Computed values

formula & space group & system & theory & remark & binding energy of interstitial N to the vacancy (positive if they attract, without zero-point energy) [eV] & binding energy of interstitial N to the vacancy (positive if they attract, with zero-point energy from r2SCAN) [eV] \\
\hline
Co1 Si1 & P2$_1$3 & N bound to the Co vacancy, N next to 3 Si and 1 Co & r2SCAN+rVV10 on rescaled r2SCAN geometries & not checked against measurements & 0.79 & 0.81 \\
Os & P6$_3$/mmc & bound vacancy–nitrogen pair, N next to 3 Os & RPBE on rescaled r2SCAN geometries & not checked against measurements & 2.09 & 2.14 \\